hydroxylated (-111) surface of monoclinic HfO2 (2.3 terminal OH/nm², 2.3 bridging OH/nm², 2.3 H2O/nm²), Cl atom (bonded to Hf of the surface; accepting 3 H bonds from O) of reacted HCl (split into Cl (on Hf) and H (on O)), areal coverage of 0.76 per square nanometer / r2SCAN on r2SCAN+rVV10 geometries (remark: other products may be lower) / Cl Bader charge (ground state) -0.73 e / Bader charge on Cl in the core-hole state, including the charge of the hole 0.02 e / ΔN_Bader of the adsorbate (core-hole state minus ground state, overestimates charge transfer) 0.24